DFT results

Task: estimate the r2SCAN+rVV10 result for AlB2-type YbSi2 (11-21)/cubic CsCl (110) (remark: this method failed a lab check: work of separation).
Answer: work of interfacial separation 0.474 J/m^2

Task: estimate the r2SCAN+rVV10 result for Fm-3m SnF3(100) on P4/nmm BiOF(001).
Answer: work of interfacial separation 0.357 J/m^2, smallest cross-interface atomic separation 2.15 Å and interface dipole potential step ΔV 1.19 eV

Task: estimate the r2SCAN+rVV10 result for monoclinic Ta2O5 (100)/tetragonal SnO2 (101).
Answer: work of interfacial separation 3.35 J/m^2, smallest cross-interface atomic separation 2.07 Å and interface dipole potential step ΔV 0.0919 eV

Task: estimate the r2SCAN+rVV10 result for cubic TiN (100)/cubic RuAl (100), coincidence cell 2.
Answer: work of interfacial separation 3.62 J/m^2, smallest cross-interface atomic separation 2.17 Å and junction contact potential -1.58 eV

Q: What does r2SCAN+rVV10 give for tetragonal TiGa3 (112)/fcc Cu (100)?
A: The work of interfacial separation is 3.10 J/m^2, the smallest cross-interface atomic separation is 2.50 Å and the junction contact potential is -0.268 eV.

Q: What does r2SCAN+rVV10 give for Fm-3m Ag(111) on I-42d SiO2(001), fit 3 (remark: this method failed a lab check: work of separation)?
A: The work of interfacial separation is 0.868 J/m^2.

Q: What does r2SCAN+rVV10 give for rhombohedral As (0001)/cubic HfW2 (100)?
A: The work of interfacial separation is 3.46 J/m^2, the smallest cross-interface atomic separation is 2.49 Å and the junction contact potential is 0.481 eV.

Task: estimate the r2SCAN+rVV10 result for cubic KCl (100)/cubic RbH (100), coincidence cell 2.
Answer: work of interfacial separation 0.368 J/m^2, smallest cross-interface atomic separation 3.02 Å and interface dipole potential step ΔV 0.570 eV

Task: estimate the r2SCAN+rVV10 result for bcc Li (111)/cubic LiZn (111).
Answer: work of interfacial separation 1.17 J/m^2, smallest cross-interface atomic separation 2.45 Å and junction contact potential -0.0705 eV

Q: What does r2SCAN+rVV10 give for orthorhombic KAs (001)/cubic Na2S (110)?
A: The work of interfacial separation is 0.341 J/m^2, the smallest cross-interface atomic separation is 2.94 Å and the interface dipole potential step ΔV is -0.663 eV.

Q: What does r2SCAN+rVV10 give for P4/mbm Hf3Si2(100) on Pnma LaAsTe(001) (remark: this method failed a lab check: work of separation)?
A: The work of interfacial separation is 2.07 J/m^2.

Q: What does r2SCAN+rVV10 give for cubic BaTe (100)/cubic InP (110)?
A: The work of interfacial separation is 0.374 J/m^2, the smallest cross-interface atomic separation is 3.04 Å and the interface dipole potential step ΔV is -1.08 eV.